First-principles data

We ran r²SCAN+rVV10 shifted to the HSE06 gap on trigonal AsGaSeSi (P3m1, trigonal) and found that its zero-frequency electronic refractive index is 2.91, its electronic part of the relative permittivity (εel) is 8.44, its n(589 nm) is 3.23, its long-wavelength birefringence is 0.184, its optical birefringence at 589 nm is 0.144 and its photon energy hν at the 1 per micron onset of direct absorption is 2.40 eV.
When monoclinic Te6Tl3U2Y (C2/m, monoclinic) is calculated with r²SCAN+rVV10 shifted to the HSE06 gap, the zero-frequency electronic refractive index is 3.06, the electronic part of the relative permittivity (εel) is 9.35, the n(589 nm) is 2.95, the long-wavelength birefringence is 0.226, the optical birefringence at 589 nm is 0.572 and the photon energy hν at the 1 per micron onset of direct absorption is 1.41 eV.
We ran r²SCAN+rVV10 shifted to the HSE06 gap on Bi(HSeO3)(SeO3) (Cc) and found that its zero-frequency electronic refractive index is 1.97, its electronic part of the relative permittivity (εel) is 3.87, its n(589 nm) is 2.01, its long-wavelength birefringence is 0.120, its optical birefringence at 589 nm is 0.132 and its Abbe's number is 29.
We ran r²SCAN+rVV10 shifted to the HSE06 gap on MgPSe2S (C2/m) and found that its zero-frequency electronic refractive index is 2.44, its electronic part of the relative permittivity (εel) is 5.93, its n(589 nm) is 2.57, its long-wavelength birefringence is 0.327, its optical birefringence at 589 nm is 0.390 and its Abbe's number is 15.